First-principles data

[DLPNO-CCSD(T)/CBS//B3LYP-D4 plus ωB97M-V/SMD solvation] germanium–chlorine bond scission in Ge(OH)3-Cl on reaction with OH⁻ under aqueous conditions, 3 further explicit waters, etchant at 1 mol/L, associative path (remark: this method missed its lab check; the change with temperature is unreliable): log10 of the Eyring rate constant per bond (s⁻¹) at 80 °C and 1 M etchant = 5.0
[LC-ωPBE-D3(BJ)/SMD//B3LYP-D4] GeH(GeH3)2-SiH3 + H2O2 reaction in water (Ge–Si bond oxidation, cluster model of SiGe), 3 further explicit waters, etchant at 1 mol/L, multistep oxidation (remark: this method missed its lab check; the change with temperature is unreliable; ωB97M-V's barriers for Ge and SiGe are far above those from measured etch rates): log10 of the Eyring rate constant per bond (s⁻¹) at 80 °C and 1 M etchant = -11.2
[LC-ωPBE-D3(BJ)/SMD//B3LYP-D4] reaction SiH(SiH3)(OH)-SiH3 + HF2⁻ (Si-Si cleavage, aqueous, Si cluster model), 3 further explicit waters, etchant at 1 mol/L, associative path (remark: this method missed its lab check; the change with temperature is unreliable): log10 of the Eyring rate constant per bond (s⁻¹) at 80 °C and 1 M etchant = -0.7
[ωB97M-V/C-PCM//B3LYP-D4] reaction of HF with the Si native oxide cluster model Si(OSiH3)2(SiH3)-H in water, breaking the Si–H bond, 3 further explicit waters, etchant at 1 mol/L, associative path (remark: this method missed its lab check; the change with temperature is unreliable): log10 of the Eyring rate constant per bond (s⁻¹) at 80 °C and 1 M etchant = -1.3